Computed values

Task: estimate the r²SCAN+rVV10 result for NiPt5Te12 (space group C2/m).
Answer: theoretical band gap 0.00 eV

Task: estimate the HSE06 result for UON (space group Pnma).
Answer: theoretical band gap 2.20 eV